Calculated properties

With r2SCAN+rVV10, we obtain for BiPbBS4 [P21] an electric field gradient (EFG) V_zz at boron nuclei of 2.74 ×10²¹ V/m², a (V_xx − V_yy)/V_zz at the B site of 0.05, a magnitude of the B quadrupole coupling constant of 2.69 MHz and a highest-frequency B NQR line of 1.34 MHz.